With HSEsol, we obtain for Ba2GaTaO6 (Fm-3m) a calculated VBM–CBM gap of 5.40 eV.

Calculations on LaScGaN3 (P3m1) with PET-OMat-S (machine-learned potential) yield a volume per atom of 13.1 A^3/atom.

Calculations on CSi5 (P-6m2) with r2SCAN yield a density of electronic states g(E) within roughly 0.4 eV on either side of the Fermi level of 0.101 states/eV per atom.

Calculations on ordered Pb3SnSe1.5Te2.5 (Amm2) (-0.5% biaxial strain in the (001) plane) with PBEsol yield an a-axis length of 4.420 Å, a b-axis lattice constant of 8.838 Å, a cell length c of 25.11 Å, a crystallographic density Dx of 7.975 g/cm^3, a mean distance to the closest neighbouring atom of 3.071 Å and a shortest Se nearest-neighbour distance of 2.993 Å.

With r2SCAN, we obtain for L1₂-ordered Pt3Ag a density of electronic states g(E) within roughly 0.2 eV on either side of the Fermi level of 0.829 states/eV per atom.

With PBEsol, we obtain for ordered Ba0.5Sr0.5MoO3 (Fm-3m) a volume per atom of 12.7 A^3/atom.

With optB88-vdW, we obtain for Hf2TiS3Se3 (P3m1) a calculated VBM–CBM gap of 0.19 eV.

Calculations on a sheet of WMoTe4 (+0.75% uniaxial strain in its plane, at right angles to a shortest lattice vector) with PBEsol yield an a-axis length of 3.490 Å, a b-axis lattice constant of 6.097 Å, a mean distance to the closest neighbouring atom of 2.708 Å, a vertical distance between the top and bottom atoms of 3.604 Å, a shortest W nearest-neighbour distance of 2.711 Å and a largest W–ligand distance in the first coordination shell of 2.713 Å.